a (101)-oriented tetragonal WMo₉ surface in P4/mmm (9.2 Å thick film) was studied in r2SCAN+SOC, where its work function φ equals 3.77 eV.
Within r2SCAN+SOC, a (001)-oriented tetragonal AuAg₄ surface in I4/mmm (10.3 Å thick film) (remark: doubtful) is found to have a work function φ of 4.11 eV.
a (110)-oriented monoclinic VNi₅ surface in C2/m (9.4 Å thick film) was studied in HSE06, where its work function φ equals 4.69 eV.
Within PBEsol, a (110)-oriented tetragonal CoNiCuAl₃ surface in P4mm (8.1 Å thick film) is found to have a work function φ of 4.79 eV.
Within r2SCAN, a (110)-oriented tetragonal Hf₂Ru surface in P4/mmm (6.8 Å thick film) is found to have a work function φ of 4.18 eV.
Within PBEsol, a (101)-oriented tetragonal Sc₄TiIn₅ surface in P4/mmm (9.3 Å thick film) is found to have a work function φ of 3.60 eV.
a (010)-oriented orthorhombic Zr₃S surface in Cmcm (5.0 Å thick film) was studied in mBEEF, where its work function φ equals 3.84 eV.
Within PBEsol, a (11-20)-oriented hexagonal Zr₃NbC₂N₂ surface in P-6m2 (4.8 Å thick film) is found to have a work function φ of 3.55 eV.